DFT results

crystal  symmetry  method  300 K mean free path of conduction electrons [nm]
InAuLi2  F-43m  phonons alone in r²SCAN, at 300 K  11.1
TcYSi  P4/nmm  phonons alone in PBEsol, at 300 K  3.8
SrAlSi  P-6m2  phonons alone in PBEsol, at 300 K  4.3
Pa2PbC  P63/mmc  phonons alone in PBEsol, at 300 K  11.8
RuCrTa2  Fm-3m  phonons alone in PBEsol, at 300 K  27.2
NiSrP  P6_3/mmc  phonons alone in PBEsol, at 300 K  6.5
HfSc2N  P6_3/mmc  phonons alone in PBEsol, at 300 K  1.7
TaC (tantalum carbide)  P6_3/mmc  phonons alone in PBEsol, at 300 K  5.6